## bare Mo(110), Mo(CO)6 adsorbed on a full inhibitor layer of benzenethiol (bound by PhSH → C6H5* + S* + ½ H2; 2.0 per nm²), less one molecule per cell,, 1.54 nm² cell
r2SCAN+rVV10 results
remark: the adsorbed molecule has taken so much charge that it has all but reacted
shortest distance from the molecule's C to the surface's Mo: 2.09 Å
height of the precursor's Mo above the undisturbed layer's top heavy atom: 0.2 Å
net Bader charge of the adsorbed molecule: -3.28 e